Calculated properties

Calculations on polar orthorhombic (Pca21) Hf0.5Zr0.5O2 with Zn on 3.12% of the cation sites and compensating vacancies on 1.56% of the O sites ((001) film at +2% biaxial strain, one quasi-random Zr16Hf15ZnO63 cell) with r2SCAN+rVV10 yield an effective coordination number of Zn of 5.0, an average length of bonds to Zn of 2.085 Å, an effective coordination number of Hf of 6.5, an average length of bonds to Hf of 2.138 Å, an effective coordination number of Zr of 6.5 and an average length of bonds to Zr of 2.153 Å.
With r2SCAN+rVV10, we obtain for layered hexagonal (held flat) ZnO with Cd on 41.7% of the cation sites (stress-free, one quasi-random Zn28Cd20O48 cell) an effective coordination number of Zn of 4.2, an average length of bonds to Zn of 2.037 Å, an effective coordination number of Cd of 4.7, an average length of bonds to Cd of 2.228 Å, an effective coordination number of O of 4.3 and an average length of bonds to O of 2.103 Å.
Calculations on ZrO2:Zn (3.12 cat%) in the monoclinic P21/c phase with compensating V_O on 1.56% of sites (unstressed, disorder represented by a single Zr31ZnO63 quasirandom cell) with r2SCAN+rVV10 yield an effective coordination number of Zn of 5.5, an average length of bonds to Zn of 2.119 Å, an effective coordination number of Zr of 6.6, an average length of bonds to Zr of 2.138 Å, an effective coordination number of O of 3.4 and an average length of bonds to O of 2.139 Å.
Calculations on tetragonal P42/nmc ZrO2 with Zn substituting 3.12% of the cation sites and charge-compensating vacancies on 1.56% of the O sites (-2% biaxial strain relative to the polar phase's (001) plane, lowest-energy orientation for this phase, one Zr31ZnO63 SQS cell) with r2SCAN+rVV10 yield an effective coordination number of Zn of 3.7, an average length of bonds to Zn of 1.976 Å, an effective coordination number of Zr of 6.6, an average length of bonds to Zr of 2.146 Å, an effective coordination number of O of 3.3 and an average length of bonds to O of 2.142 Å.